{"compound": "SrAl2HfO6", "space_group": "P4/mmm", "system": "at 6 GPa", "method": "mBJ", "electron effective mass m* [m₀]": 0.72}
{"compound": "Cd2 Hg1 S3", "space_group": "P3m1, no. 156", "system": "(0001) biaxial strain, ε = -1%", "method": "DFT (PBEsol)", "electron effective mass m* [m₀]": 0.05}
{"compound": "Mo4SSe7", "space_group": "Pm", "system": "+1.2% uniaxial strain along [100]", "method": "rVV10", "remark": "doubtful", "electron effective mass m* [m₀]": 0.56}
{"compound": "Cu2ZnTiS4", "space_group": "Pmn21", "method": "DFT (PBEsol)", "remark": "doubtful", "electron effective mass m* [m₀]": 1.70}
{"compound": "Ag1 Cl2 Li1", "space_group": "P4/mmm, no. 123", "method": "rev-vdW-DF2", "electron effective mass m* [m₀]": 0.30}
{"compound": "Cd2ZnSeTe2", "space_group": "Imm2", "method": "GLLB-SC", "electron effective mass m* [m₀]": 0.09}
{"compound": "ScY2AlO6", "space_group": "R3", "system": "on the lattice of ScIn2AlO6", "method": "DFT-LDA", "electron effective mass m* [m₀]": 1.59}
{"compound": "MgSiN2 (magnesium silicon nitride)", "space_group": "R3m, no. 160", "system": "(0001) biaxial strain, ε∥ = +3%, ε⊥ = 0", "method": "rSCAN", "electron effective mass m* [m₀]": 0.26}
{"compound": "ordered PbZr0.5Ti0.5O3", "space_group": "Amm2, no. 38", "system": "+2% axial strain in the [100] direction", "method": "DFT (PBEsol)", "remark": "doubtful", "electron effective mass m* [m₀]": 0.46}
{"compound": "O7 Sc1 Si2 Y1", "space_group": "C2, no. 5", "system": "in the unit cell of ScInSi2O7", "method": "DFT-LDA", "electron effective mass m* [m₀]": 1.86}
{"compound": "2H-YCuO2", "space_group": "P63/mmc", "system": "at 9 GPa", "method": "DFT-LDA", "electron effective mass m* [m₀]": 0.69}
{"compound": "Sc3Al2N5", "space_group": "R-3m", "method": "DFT (PBE)", "electron effective mass m* [m₀]": 0.33}
{"compound": "HfSn3O8", "space_group": "P-42m", "system": "at 6 GPa", "method": "SCAN", "electron effective mass m* [m₀]": 0.26}
{"compound": "ScNbO4 (scandium niobate)", "space_group": "P-4m2, no. 115", "method": "DFT (PBEsol)", "remark": "doubtful", "electron effective mass m* [m₀]": 0.60}
{"compound": "ordered SrHf0.5Ti0.5O3", "space_group": "Pmm2, no. 25", "system": "-1% axial strain in the [010] direction", "method": "DFT (PBE)", "electron effective mass m* [m₀]": 1.54}
{"compound": "Ge2 O6 Sn1", "space_group": "C2, no. 5", "system": "(010) biaxial strain, ε = +2%", "method": "DFT-LDA", "remark": "doubtful: it relaxed to a cell whose proportions differ from the given one's by over 8%", "electron effective mass m* [m₀]": 0.36}